{"compound": "Ga7As4Sb3", "space_group": "R3m", "method": "DFT-PBEsol", "lowest zone-centre optic mode frequency (negative when imaginary) [1/cm]": 28.80, "isotropic average of the lattice thermal conductivity tensor at 300 K [W/m·K]": 15.51, "in-plane (⊥ c) lattice thermal conductivity at 300 K [W/m·K]": 17.15, "c-axis component of the lattice thermal conductivity tensor at 300 K [W/m·K]": 12.22, "mean phonon thermal conductivity κ_ph at 300 K, excluding phonon-isotope scattering [W/m·K]": 15.76}
{"compound": "PbGeSi4", "space_group": "P3m1", "method": "DFT-HSE06", "cell volume per atom [A^3/atom]": 23}